Simulation summary

[r2SCAN] AuAl [P213]: crystallographic density Dx = 11.24 g/cm³, mean distance to the closest neighbouring atom = 2.606 angstrom, lattice constant a = 5.096 angstrom, ⟨dNN⟩ (Au site, 7-fold coordination) = 2.724 angstrom [expt.: AuAl (monoclinic B31, P21/m): density = 10.7 g/cm³]
[r2SCAN] Au4Ag2ZnCd [I4/mmm]: crystallographic density Dx = 14.17 g/cm³, mean distance to the closest neighbouring atom = 2.854 angstrom, lattice constant a = 4.199 angstrom, cell parameter along the c axis = 15.71 angstrom, Zn–neighbour distance averaged over the 12 closest atoms = 2.879 angstrom, Cd–neighbour distance averaged over the 12 closest atoms = 2.879 angstrom
[r2SCAN] TiNbIr6 [P4/mmm]: crystallographic density Dx = 18.46 g/cm³, mean distance to the closest neighbouring atom = 2.734 angstrom, lattice constant a = 3.876 angstrom, cell parameter along the c axis = 7.747 angstrom, ⟨dNN⟩ (Ir site, 12-fold coordination) = 2.740 angstrom
[r2SCAN] Ga2Sb4N3As3 [Pmm2]: crystallographic density Dx = 6.099 g/cm³, mean distance to the closest neighbouring atom = 2.329 angstrom, cell parameter along the c axis = 13.79 angstrom, average first-shell bond length around the Sb site = 2.384 angstrom
[r²SCAN+D3(BJ)] ordered HfPtSe3.5Te0.5 [Pm]: crystallographic density Dx = 8.304 g/cm³, mean distance to the closest neighbouring atom = 2.560 angstrom, lattice constant a = 6.201 angstrom, b = 3.748 angstrom, cell parameter along the c axis = 12.28 angstrom, conventional-cell β = 90.21 deg
[r2SCAN] ordered AlP0.8As0.2 [I-4m2]: crystallographic density Dx = 2.639 g/cm³, mean distance to the closest neighbouring atom = 2.384 angstrom, lattice constant a = 3.902 angstrom, cell parameter along the c axis = 27.58 angstrom, ⟨dNN⟩ (Al site, 4-fold coordination) = 2.389 angstrom
[PBEsol] NdNiSi3 [I4mm]: crystallographic density Dx = 6.031 g/cm³, mean distance to the closest neighbouring atom = 2.415 angstrom, lattice constant a = 4.101 angstrom, cell parameter along the c axis = 9.406 angstrom, ⟨dNN⟩ (Ni site, 5-fold coordination) = 2.271 angstrom
[r2SCAN] Ga2Si2S3O3 [P1]: crystallographic density Dx = 3.482 g/cm³, mean distance to the closest neighbouring atom = 1.846 angstrom, lattice constant a = 4.993 angstrom, b = 5.816 angstrom, cell parameter along the c axis = 6.107 angstrom, ⟨dNN⟩ (Ga site, 3-fold coordination) = 2.023 angstrom